Computed values

V8GaC4 (C2/m), dilute Pt solute / r2SCAN / heat of solution of Pt on Ga's site: -1.43 eV / heat of solution of Pt on Ga's site at saturation: -0.40 eV / change of volume by one atom of Pt on Ga's site: -0.5 Å³